Computed values

Within PBEsol, InAl$_3$N$_4$ [P3m1, No. 156] (at 8 GPa) is found to have a lowest optical phonon frequency at Γ (imaginary shown as negative) of 89.53 cm^-1 and an ε$_∞$ (isotropic average) of 5.261. Within PBE, In2Sc5AlN8 [P3m1] (on the lattice of In2Ga5AlN8) is found to have an average distance from each atom to its closest neighbor of 1.992 Å and an average Sc-site bond length (4 nearest neighbors) of 2.016 Å. Cd$_6$MgSeTe$_6$ [Cm, No. 8] was studied in MS2, where its electron band mass equals 0.10 m₀. Ru$_5$Rh [C2/m, No. 12] was studied in PET-OMat-S (machine-learned potential), where its average volume per atom equals 13.8 Å^3/atom. Within MACE-MPA-0 (machine-learned potential), HfGeSi4N8 [Pm] (+0.75% uniaxial strain along [010]) is found to have an average volume per atom of 11.9 Å^3/atom. RuNi [R-3m] was studied in PBEsol, where its average volume per atom equals 12.0 Å^3/atom. ZrHf$_2$TiSi$_4$ [Pmm2, No. 25] was studied in PBEsol, where its ρ equals 7.601 g/cm³, its average distance from each atom to its closest neighbor equals 2.664 Å, its lattice parameter a equals 3.781 Å, its length of lattice vector b equals 7.548 Å, its cell length c equals 4.658 Å and its mean radius of the first coordination shell around the hafnium site equals 2.860 Å. Within WC, NaBiO2 [R-3m] is found to have an electron band mass of 0.32 m₀.